Formula  Space group  Functional  Remark  Energy to give off solid Se [eV per Se atom]
KIn3Al4Se8  P1  r2SCAN+rVV10  the crystal is unstable  1.57
InSe  I4/mcm  r2SCAN+rVV10  the crystal is unstable  1.13
ordered GeSe0.75S0.25  P-1  r2SCAN+rVV10  the crystal is unstable  0.40
Ba8Se5S2  I4/mmm  r2SCANh  the crystal is unstable  4.78